Compound	Space group	Case	Theory	Remark	Result	measured
zinc-blende GaAs	F-43m	(110) surface, 4.0 Å film	SCAN	doubtful: it includes the strain energy of another functional's geometry	surface energy γ 0.58 J/m^2	surface energy = 0.76 J/m² ((110) face, fracture surface energy)
ordered In$_{0.6}$Al$_{0.4}$As$_{0.2}$Sb$_{0.8}$	Cm, #8	In-site Pb (site 2 of 3), 1 out of 9	DFT-PBEsol	-	theoretical HOMO-LUMO gap 0.000 eV	-
TiC	P63/mmc	(10-10) surface, 9.3 Å film	SevenNet-0 (machine-learned potential)	-	surface energy γ 2.05 J/m^2	TiC (Fm-3m): mean surface energy = 1.19 J/m² (face)
GeCSi$_{10}$	Cm, #8	-	PET-OMat-S (machine-learned potential)	-	volume per atom 18.7 Å^3/atom	-